Computed values

| crystal | space group | system | functional | remark | surface energy per unit area [J/m^2] | experiment |
|---|---|---|---|---|---|---|
| GaLiS2(110) | I-42d | d_slab = 10.0 Å | DFT-PBE | - | 0.49 | - |
| ordered Ga0.75Al0.25As(010) | Cm | d_slab = 4.1 Å | PET-MAD-S 1.6 (machine-learned potential) | - | 0.59 | - |
| ZrTi3CrN5(110) | I4mm | d_slab = 8.6 Å | DFT-PBEsol | - | 1.33 | - |
| Pb3CdS4 | R-3m | (11-20) surface, 4.1 Å film | PET-OMat-S (machine-learned potential) | - | 0.14 | - |
| Li2SiO3 | Cmc21 | (110) surface, 9.3 Å film | PET-MAD-S 1.6 (machine-learned potential) | - | 1.10 | - |
| chalcopyrite ZnSiP2(110) | - | d_slab = 17.2 Å | DFT-PBE | - | 0.81 | - |
| ordered Sn0.5Si0.5O2(110) | C222_1 | d_slab = 10.2 Å | SevenNet-0 (machine-learned potential) | - | 0.46 | - |
| zincblende BiGa(110) | F-43m | d_slab = 4.5 Å | DFT-PBEsol | - | 0.35 | - |
| anti-rutile Ti2N(100) | - | d_slab = 9.9 Å | DFT (LDA) | doubtful: it includes the strain energy of another functional's geometry | 3.49 | - |
| PdFe2Ru(110) | P4/mmm | d_slab = 6.3 Å | MACE-MPA-0 (machine-learned potential) | not the ground state | 1.72 | - |
| rocksalt ScSb(001) | - | d_slab = 14.7 Å | RPBE | doubtful: it includes the strain energy of another functional's geometry | 0.40 | - |
| Al3AsSb2 | Imm2 | (010) surface, 6.4 Å film | PBE+D3 | doubtful: it includes the strain energy of another functional's geometry | 0.76 | - |
| NbHf3N4(100) | C2/m | d_slab = 15.5 Å | DFT-PBE | - | 2.52 | - |
| GaBSb2 | R3m | (11-20) surface, 8.0 Å film | DFT (LDA) | doubtful: it includes the strain energy of another functional's geometry | 0.64 | - |
| RuTaN(100) | P4/nmm | d_slab = 7.6 Å | PET-OMat-S (machine-learned potential) | - | 2.48 | - |
| cubic SrF2 | Fm-3m | (111) surface, 13.5 Å film | DFT-PBE | - | 0.34 | surface energy = 0.356 J/m² (single crystal, (111) face, cleavage) |
| Mo | Im-3m | (001) surface, 9.5 Å film | MACE-MPA-0 (machine-learned potential) | - | 3.22 | Mo (bcc, Im-3m): mean surface energy = 2.2 J/m² |
| wurtzite AlSb | P63mc | (11-20) surface, 8.7 Å film | PET-MAD-S 1.6 (machine-learned potential) | - | 0.60 | - |
| CsCl-type CoFe(110) | - | d_slab = 12.1 Å | EAM (force field) | - | 1.75 | - |
| rocksalt NiH(001) | - | d_slab = 7.4 Å | BLYP | - | 0.95 | - |
| InSc2N3(10-10) | P-3m1 | d_slab = 14.0 Å | DFT-PBE | doubtful: it includes the strain energy of another functional's geometry | 2.84 | - |
| ordered Sc0.75In0.25N(110) | P4/mmm | d_slab = 4.6 Å | DFT (LDA) | doubtful: it includes the strain energy of another functional's geometry | 1.43 | - |
| ordered PbS0.6Se0.2Te0.2(11-20) | R3m | d_slab = 6.4 Å | DFT-PBEsol | - | 0.50 | - |
| Co2Fe(0001) | P-3m1 | d_slab = 6.2 Å | DFT-PBE | - | 2.18 | - |